First-principles data

According to r²SCAN+rVV10 with HSE06 band edges, Imm2 Cu2GeTe3(101) on Fd-3m Ge(111) (remark: this method failed a lab check: a barrier's change between two metals on one substrate) has an electron barrier of 0.77 eV and a hole barrier of -0.10 eV.
At the r²SCAN+rVV10 level, P63/mmc SrCuAs(10-10) on Pa-3 ZnSe2(100) shows a work of separation of 0.87 J/m², a shortest distance across of 2.36 Å and an interface dipole of -0.54 eV.